DFT results

Crystal  Case  Functional  Remark  E$_{FS}$^seg, bulk MoSi$_2$ interstitial site to MoSi$_2$ fracture surface (negative if bound) [eV]
interstitial C at the MoSi$_2$(110)/TaN(0001) coincidence interface (tetragonal MoSi$_2$, N-terminated WC-type TaN)  solute coverage 1 atom per 0.71 nm², 4:9 coincidence cell, 0.1° rotation, TaN strained 2.8% and 2.5%  r2SCAN meta-GGA  not checked against measurements; an idealized interface, with no sites tried inside the TaN; the fracture surfaces are metastable; the host has moments that may be an artifact  -4.82